amorphous InGaZnO4 with a low mass density of 5.24 g cm⁻³, O atom (bonded to 1 In, 1 Ga and 1 Zn; 2.89 Å from the defect) at an O vacancy holding two H (charge 0; as two H on metals; the missing O was bonded to 1 In, 1 Ga and 1 Zn; nearest metals Ga at 1.7 Å, Zn at 2.0 Å, In at 2.6 Å, Zn at 3.0 Å and In at 3.6 Å) by HSE06 on r2SCAN geometries (remark: such values missed their lab check; a learned potential made the glass; includes a lasting rearrangement of the glass) → electric quadrupole coupling constant C_Q of the O-17 nucleus -4.28 MHz
Al(C2H5)3I adsorbed on Al/Cu-terminated θ-CuAl2(101) by RPBE//rev-vdW-DF2 (remark: the same calculation in rev-vdW-DF2 missed its lab check) → formation energy relative to Al(s), CH4(g), HI(g) and H2(g) 3.87 eV
gaseous W(CO)4(py)⁻, doublet, anion of: tetracarbonyl(pyridine)tungsten by ωB97X-D3(BJ) → net Hirshfeld charge on the W atom 0.13 e, Hirshfeld q_min(CO ligand) -0.23 e, Hirshfeld charge of the most positive CO ligand -0.13 e, Hirshfeld population charge on the pyridine ligand -0.41 e, unpaired spin population on tungsten from Hirshfeld analysis 0.09, Hirshfeld α − β electron population per carbonyl ligand 0.01
α-quartz SiO2 (space group P3221), S on O's site next to Sn on Si's site, net spin 1 μB at charge +1 and 0 μB at charge 0 by HISS (remark: such values missed their lab check) → structural relaxation energy of the q = +1 state from the atomic positions of the q = 0 state 1.13 eV, Huang–Rhys factor S for relaxation in charge state +1 from the geometry of charge state 0 49, ħΩ (charge +1, +1/0 configuration coordinate) 17 meV, structural relaxation energy of the q = 0 state from the atomic positions of the q = +1 state 1.29 eV, Huang–Rhys factor S for relaxation in charge state 0 from the geometry of charge state +1 47, ħΩ (charge 0, +1/0 configuration coordinate) 22 meV
reaction SiH3CH3* → CH3* + SiH3* on Si-terminated C54-TiSi2(111) precovered with 10.3 CH3 per nm², surface cell area 1.36 nm² by harmonic transition-state theory on RPBE//rev-vdW-DF2 (remark: the layer has a lower arrangement that the search missed; the surface itself rearranges; counts from the reactant's rearranged layer; may include a further rebuilding of the surface; the barrier may be too low, as DFT didn't follow the whole path) → base-10 logarithm of the reaction probability per incident gas molecule at 300 °C, if not blocked by the layer -32.8
CH3OH* dissociation to CH3O* + H* on C2H5/Ru(10-15) with 5.9 C2H5 species/nm², surface cell area 1.35 nm² by optB88-vdW//rev-vdW-DF2 (remark: the same calculation in rev-vdW-DF2 missed its lab check on clean surfaces' barriers; the layer has a lower arrangement that the search missed; the search may have missed a lower arrangement of the layer) → activation energy from the adsorbed reactant 0.60 eV, difference in gas-referenced transition-state energy between the covered and clean surfaces (covered − clean) 0.67 eV
Sc-doped monoclinic ZrO2 (P21/c) with Sc on 12.5% of cation sites and charge-compensating vacancies on 3.12% of O sites, Zr28Sc4O62 SQS supercell, one configuration, matched to the polar phase's (001) plane at -2% biaxial strain, own lowest-energy orientation by LDA (remark: not checked against measurements) → short lattice constant of the pseudocubic cell 4.924 Å, median of the three pseudocubic lattice parameters 5.045 Å, largest pseudocubic lattice parameter 5.351 Å
silicon-doped Hf0.25Zr0.75O2, monoclinic P21/c polymorph, 6.25% cation-site doping, fully relaxed, single Zr23Hf7Si2O64 SQS by r2SCAN+rVV10 → effective CN of O 3.1, mean bond length around O 2.074 Å
α-Al2O3 (space group #167), C_O-Zn_Al, charge +1, C1 symmetry, atom: the defect's C, with 2 O, 1 Zn and 2 Al as neighbours by r2SCAN → largest wavenumber from the one-atom partial Hessian (rest of the lattice frozen) 802 1/cm, middle principal Einstein frequency of the atom with the rest of the lattice held fixed 703 1/cm, lowest principal Einstein frequency of the atom with the rest of the lattice held fixed 567 1/cm
monoclinic (P21/c) Hf0.5Zr0.5O2 with Ba on 6.25% of the cation sites and Nb on 12.5% of the cation sites, stress-free, one quasi-random Hf13Zr13Nb4Ba2O64 cell by r2SCAN+rVV10 (remark: the monoclinic phase is strongly distorted) → density 7.483 g cm⁻³, ω_eff of the polar phonons 314 1/cm
bare Rh(111), band of the in-plane vibration of H bonded to three Rh (the lower in wavenumber of 2 such; one mode per cell) at the reacting site before the step NMe2* + H* → HNMe2 (earlier: HNMe2 dissociates at a bond to H), 1.0 nm² cell by r2SCAN+rVV10 (remark: such values missed their lab check in r2SCAN+rVV10) → vibrational frequency in the harmonic approximation 731 1/cm, ω_harm (D in place of H) 517 1/cm
hydrolysis of the Ge–O bond in the SiGe cluster model GeH2(SiH3)-OH by H2O in aqueous solution, associative mechanism, in pure water, 3 extra water molecules treated explicitly by ωB97M-V/SMD//B3LYP-D4 (remark: this method missed its lab check) → ΔG‡ component at 25 °C from the electronic energy in vacuum 81.8 kJ/mol, implicit solvation contribution to the free energy barrier at 25 °C -19.4 kJ/mol, zero-point energy contribution to the Gibbs free energy of activation at 25 °C 0.5 kJ/mol, thermal enthalpy term in the activation free energy at 25 °C -0.4 kJ/mol, entropic contribution (−TΔS‡) to the Gibbs free energy of activation at 25 °C 41.9 kJ/mol
Si-I, B_Si-Ni_i, charge 0, spin 1/2, about Cs symmetry, nucleus: Si with 4 Si at 2.35 to 2.37 Å, 4.68 Å from the atom with the most spin by r2SCAN on HSE06 geometries (remark: another electronic state than HSE06's) → net unpaired spin inside the atomic Voronoi polyhedron 0.012 electrons
the reaction SiHCl3* → SiCl3* + H* on Si-terminated MnP-type RhSi(011) (axes b < a < c) precovered with 3.8 CH2CHCH2 per nm², 1.58 nm² cell by rev-vdW-DF2 (remark: the layer has a lower arrangement that the search missed; the layer rearranges into a higher form than its reference, and a lower one may exist; further bonds break past the saddle) → transition-state Si–H bond length for the bond being broken 1.57 Å, modulus of the imaginary harmonic frequency of the transition structure on a rigid slab 87 1/cm, net charge on the adsorbate at the saddle point (Bader partitioning) -0.12 e, zero-point energy correction to the forward activation energy -0.05 eV
interface model of orthorhombic Hf0.5Zr0.5O2(100) on a-SiO2, Zr atom (bonded to 6 O at 2.03 to 2.29 Å and 1 H at 2.15 Å; bonded to the added H; 1.1 Å into the orthorhombic Hf0.5Zr0.5O2 from the interface) at interstitial H (charge -1; 0.4 Å into the amorphous SiO2 from the interface) in a stack by PBEsol ΔSCF on HSE06 geometries (remark: atoms' shifts narrowly missed their lab check; one small model of the interface; the alloy is an ordered stand-in) → Zr 3d chemical shift relative to the same atom in the absence of the defect -0.39 eV, Zr 3d ΔBE, final-state part (with defect minus without, same atom) -0.06 eV
w-AlN, C_N-V_Al, net magnetization 0 μB (q = 0), 1 μB (q = -1), metastable geometry for q = 0 by HSE06 + one-dimensional multiphonon theory (remark: one charge is never the lowest (negative U); the same atoms are lower as another defect; a lower electronic state was found; other routes probably dominate; such values missed their lab check badly, and real capture can be far faster) → direct MPE hole capture cross section at room temperature (initial charge -1) 4.3e-15 cm², direct MPE hole capture cross section at 150 K (initial charge -1) 8.3e-15 cm², direct MPE hole capture cross section at 450 K (initial charge -1) 2.9e-15 cm², C_p (300 K, direct multiphonon capture, defect charge q = -1 before capture) 3.9e-08 cm³/s, local Arrhenius activation energy of the cross-section for capturing a hole at charge -1, near 300 K -0.02 eV
wurtzite GaN (space group P63mc), Cd on Ga's site next to interstitial Ga, charge +2 by r2SCAN → Ga Bader charge (one atom, 1.1 Å from the defect center) 1.53 e, ⟨q_Bader⟩ over 2 N atoms at 1.9 Å from the defect centre -1.59 e, N Bader charge (one atom, 2.4 Å from the defect center) -1.59 e, N Bader charge (one atom, 2.6 Å from the defect center) -1.56 e, ⟨q_Bader⟩ over 2 Ga atoms at 3.0 Å from the defect centre 1.58 e, N Bader charge (one atom, 3.1 Å from the defect center) -1.67 e
hydroxylated m-HfO2(-111) with terminal and bridging OH coverages of 2.3 and 2.3 nm⁻², Co atom (bonded to N and 3 C) of intact adsorbed Co(CO)3(NO), surface coverage 0.76 nm⁻² by HSE06 ΔSCF on r2SCAN+rVV10 geometries (remark: its lab check passed, but had no case like this; its calibration, in a metal, may not carry over; a bond of the surface opens; less sure for a transition metal in a compound) → Co 2p3/2 BE (vs. E_vac of the adsorbate-free surface, one-point calibration to experiment) 786.08 eV
tetragonal (P42/nmc) HfO2 with Al on 9.38% of the cation sites and P on 9.38% of the cation sites, stress-free, one quasi-random Hf26Al3P3O64 cell by r2SCAN+rVV10 (remark: not checked against measurements; the tetragonal cell is distorted, and is tetragonal only on average; the cell is held, and may deform if free) → orientationally averaged ε_∞ 4.43
Ru(Me-amd)2(CO)2 adsorbed on Al-terminated RuAl(100) precovered with 1.9 Me-amd per nm², 1.61 nm² cell, Me-amd: N,N'-dimethylacetamidinate by r2SCAN+rVV10//rev-vdW-DF2 (remark: the same calculation in rev-vdW-DF2 missed its lab check on clean surfaces) → adsorption energy ΔE_ads (exothermic negative) -2.01 eV, coverage-induced change in adsorption energy from the clean surface (positive if weaker) 0.22 eV
HfZrO4 (space group #7), W_Hf-Y_Hf, ordered alloy, ground-state structure in each charge state by r2SCAN (remark: the supercell may bias an open shell's anisotropy; not checked against measurements) → lowest principal elastic dipole moment at charge 0 (positive sign: defect expands the lattice) 1.9 eV, intermediate eigenvalue of the elastic dipole tensor in charge state 0 (positive for lattice expansion) 4.4 eV, largest principal value of the elastic dipole tensor in charge state 0 (positive for lattice expansion) 5.9 eV
gaseous Co(acac)(C2H4)⁻, doublet, anion of: (acetylacetonato)(ethylene)cobalt by ωB97X-D3(BJ) → O–Co–O valence angle 89 degrees
zinc-blende ZnS (space group F-43m), Co on Zn's site, in the growth that favours it most, with chemical potentials relative to the elements of -0.32 eV for Co and -1.23 eV for Zn by r2SCAN with HSE06 band edges (remark: not checked against measurements) → formation energy E_f of the defect with charge 0 for a Fermi level at the top of the valence band 0.08 eV, formation energy E_f of the defect with charge -1 for a Fermi level at the top of the valence band 2.82 eV, formation energy ΔE_f with the Fermi level at the center of the bandgap 0.08 eV
non-crystalline In-Zn oxide of metal composition In:Zn = 5:1, O atom (bonded to 3 In and 1 Zn at 2.00 to 2.27 Å), pristine structure from quench run 4 by HSE06 on r2SCAN geometries (remark: such values missed their lab check; a learned potential made the glass) → electric quadrupole coupling constant C_Q of the O-17 nucleus 3.53 MHz
the gas-phase dissociative electron attachment e⁻ + SiMe3(nBu) → SiMe3 + nBu⁻ by CCSD(T)//ωB97X-D3(BJ) (remark: not checked against measurements) → thermochemical onset at 0 K 3.83 eV
threefold-coordinated Si site (two Si neighbors, one O neighbor) with S added to its dangling bond near the HfO2/Si(001) boundary, 0.5 Å beneath the top (001) surface of Si in contact with HfO2, interface 1 by r2SCAN (remark: one site in one model; the site was built around H, so may be tight; a lower structure may be missing; the passivant also bonds to other atoms; not checked against measurements) → binding energy of S relative to a free S atom (positive if bound), charge state 0 before and after binding 4.11 eV, binding energy of S relative to a free S atom (positive if bound), charge state -1 before and after binding 4.91 eV, S detachment energy to a free atom (electron chemical potential at Si midgap, positive if bound) 4.51 eV, E_bind (isolated S atom reference, E_F = E_CBM(Si), > 0 if bound) 4.89 eV
β-Si3N4(0001) with 6.0 NH2 and 6.0 NH per nm², band of the antisymmetric N-H stretch of NH2 bonded to Hf (one mode per cell) at the reacting site before the step N-Hf(NH2)(NMe2)2* + NH3 → N-Hf(NH2)2(NMe2)* + HNMe2 (earlier: Hf(NMe2)4 binds at N-H and loses NMe2 as HNMe2, then NH3 replaces the grafted group's NMe2 with NH2, releasing HNMe2), 1.5 nm² cell by PBEsol (remark: such values missed their lab check in r2SCAN+rVV10) → vibrational frequency in the harmonic approximation 3479 1/cm
one Ni interstitial in FSG (SiOF) with 7% F, net charge +1, mean of the cells by HSE06 on r2SCAN geometries (remark: not checked against measurements; the glass is a bond-switching model) → barrier to diffuse 10 Å from its lowest-energy site 0.61 eV
In-Ga-Zn oxide (amorphous, 2:3:1 metal atomic ratio), In atom (bonded to 6 O; 2.80 Å from the defect) at an O vacancy holding two H (charge +2; as one H on metal and a hydroxyl; the missing O was bonded to 1 In and 2 Ga; nearest metals Ga at 1.9 Å, In at 2.1 Å, Ga at 2.5 Å, In at 3.1 Å and Ga at 3.5 Å) by r2SCAN (remark: such values missed their lab check, which had only other elements; a learned potential made the glass) → ¹¹⁵In quadrupole coupling C_Q (eQV_zz/h) -187 MHz, asymmetry parameter of the nuclear quadrupole interaction 0.47
the reaction CH3CH2CH2CH2* → CH3CH2CH2CH* + H* on Si-terminated HfSi(210) (axes b < c < a) by rev-vdW-DF2 (remark: this method missed its lab check) → activation energy from the adsorbed reactant 0.76 eV
amorphous Si2N2O terminated with 1.7 NH2, 3.4 OH and 3.4 NH per nm², surface N atom (bonded to 2 H and Si, and to Zr of the adsorbate; level with the adsorbate-free surface's top heavy atom; one of 2 alike) beside intact adsorbed ZrCl4, surface coverage 0.85 nm⁻² by r2SCAN+rVV10 (remark: one small patch, and a learned potential made the glass; the surface is metastable, as it has a lower form) → N–H bond length 1.02 Å, N–Si bond length 1.76 Å, N–Zr bond length to the adsorbate 2.50 Å
the reaction MoOBr2* → MoOBr* + Br* on Mo/Si-terminated tetragonal MoSi2(110) by r2SCAN+rVV10//rev-vdW-DF2 (remark: this method puts whole depositions too far uphill) → ΔE_r (each adsorbed species calculated separately) 0.19 eV